Simulation summary

Compound; Symmetry; Method; Result
C₁₄H₈Cl₅O₃PS; P1̄; r2SCAN+rVV10 shifted to the HSE06 gap; "n(589 nm) at 45° from c 1.64; n(589 nm) at 46° from c 1.83; index of refraction at 28° to the b-axis for a wavelength of 589 nm 1.96"
Bi(NO3)3; P21/c; r2SCAN shifted to the HSE06 gap + spin-orbit coupling; "589 nm refractive index along an indicatrix axis inclined at 37° to a 1.84; refractive index along the b axis at 589 nm 1.87; n(589 nm) at 40° from c 1.93"
Rb₂Pb₃Cl₈; C2/m; r2SCAN shifted to the HSE06 gap + spin-orbit coupling; "589 nm refractive index along an indicatrix axis inclined at 5° to a 1.86; n(589 nm) nearly ⊥ ab 1.88; refractive index along the b axis at 589 nm 1.89"
KLiPu₂Cl₈; P2/m; r2SCAN+rVV10 shifted to the HSE06 gap; "589 nm refractive index along an indicatrix axis inclined at 37° to a 1.65; refractive index along the b axis at 589 nm 1.72; n(589 nm) at 40° from c 1.73"
Tl2IrI2Br4; C2/m; r2SCAN+rVV10 shifted to the HSE06 gap; "n(589 nm) at 6° from c 2.25; index of refraction at 31° to the b-axis for a wavelength of 589 nm 2.47; 589 nm refractive index along an indicatrix axis inclined at 34° to a 2.62"
CH2O2·HF; Pnma; r2SCAN+rVV10 shifted to the HSE06 gap; "refractive index for 589 nm light polarised parallel to the a-axis 1.50; refractive index along the b axis at 589 nm 1.36; index of refraction along c at a wavelength of 589 nm 1.58"
C₇H₁₅NO₁₀Zn; P1̄; r2SCAN+rVV10 shifted to the HSE06 gap; "589 nm refractive index along an indicatrix axis inclined at 27° to a 1.49; index of refraction at 40° to the b-axis for a wavelength of 589 nm 1.75; n(589 nm) at 42° from c 1.79"
Cs₃Pt₂O₄; Cmcm; r2SCAN shifted to the HSE06 gap; "refractive index for 589 nm light polarised parallel to the a-axis 2.18; refractive index along the b axis at 589 nm 1.89; index of refraction along c at a wavelength of 589 nm 0.02"
Li₂AgVS₄; P4̄2m; r2SCAN+rVV10 shifted to the HSE06 gap; "refractive index at 589 nm (E ⊥ c) 2.29; index of refraction along c at a wavelength of 589 nm 2.42"
C₉H₁₆B₉CoP₂; P1̄; r2SCAN+rVV10 shifted to the HSE06 gap; "n(589 nm) at 20° from c 2.01; 589 nm refractive index along an indicatrix axis inclined at 17° to a 2.03; index of refraction at 33° to the b-axis for a wavelength of 589 nm 2.25"
Sr₃PuRe₂N₈; P3̄m1; r2SCAN shifted to the HSE06 gap; "refractive index at 589 nm (E ⊥ c) 2.90; index of refraction along c at a wavelength of 589 nm 2.97"
orthorhombic gadolinium ferrite; -; r2SCAN+U shifted to the HSE06 gap; "refractive index for 589 nm light polarised parallel to the a-axis 2.33; refractive index along the b axis at 589 nm 2.28; index of refraction along c at a wavelength of 589 nm 2.31"
Li4MgGe2S7; Cc; r2SCAN shifted to the HSE06 gap; "n(589 nm) at 24° from c 2.15; refractive index along the b axis at 589 nm 2.15; 589 nm refractive index along an indicatrix axis inclined at 28° to a 2.17"
BaMgGe; P6₃/mmc; r2SCAN shifted to the HSE06 gap + spin-orbit coupling; "refractive index at 589 nm (E ⊥ c) 3.37; index of refraction along c at a wavelength of 589 nm 3.03"
Tl₃Sc₂PuSe₆; C2/m; r2SCAN+rVV10 shifted to the HSE06 gap; "n(589 nm) at 34° from c 3.24; 589 nm refractive index along an indicatrix axis inclined at 35° to a 3.27; index of refraction at 42° to the b-axis for a wavelength of 589 nm 3.33"
Na2CaBiH; P4/mmm; r2SCAN shifted to the HSE06 gap + spin-orbit coupling; "refractive index at 589 nm (E ⊥ c) 3.54; index of refraction along c at a wavelength of 589 nm 3.27"
Li₄SnSe₄; Pnma; r2SCAN shifted to the HSE06 gap; "refractive index for 589 nm light polarised parallel to the a-axis 2.31; refractive index along the b axis at 589 nm 2.41; index of refraction along c at a wavelength of 589 nm 2.48"
BaCuF₄; Cmc2₁; r2SCAN shifted to the HSE06 gap; "refractive index for 589 nm light polarised parallel to the a-axis 1.52; refractive index along the b axis at 589 nm 1.58; index of refraction along c at a wavelength of 589 nm 1.59"
NaCm(CO₃)₂; Pmc2₁; r2SCAN shifted to the HSE06 gap; "refractive index for 589 nm light polarised parallel to the a-axis 1.77; refractive index along the b axis at 589 nm 1.74; index of refraction along c at a wavelength of 589 nm 1.64"
Tl₂BaTa₂O₇; I4/mmm; r2SCAN shifted to the HSE06 gap; "refractive index at 589 nm (E ⊥ c) 2.30; index of refraction along c at a wavelength of 589 nm 2.31"
BaZn3(BO3)2F2; P-3; r2SCAN shifted to the HSE06 gap; "refractive index at 589 nm (E ⊥ c) 1.74; index of refraction along c at a wavelength of 589 nm 1.68"
NaFeSe₂; C2/c; r2SCAN shifted to the HSE06 gap; "589 nm refractive index along an indicatrix axis inclined at 48° to a 2.92; refractive index along the b axis at 589 nm 2.94; n(589 nm) at 15° from c 3.40"
C₂₆H₃₄Br₂N₂; P1̄; r2SCAN+rVV10 shifted to the HSE06 gap; "index of refraction at 27° to the b-axis for a wavelength of 589 nm 1.59; 589 nm refractive index along an indicatrix axis inclined at 38° to a 1.75; n(589 nm) at 39° from c 1.86"
NiFeGaO4; P4122; r2SCAN+U shifted to the HSE06 gap; "refractive index at 589 nm (E ⊥ c) 2.14; index of refraction along c at a wavelength of 589 nm 2.12"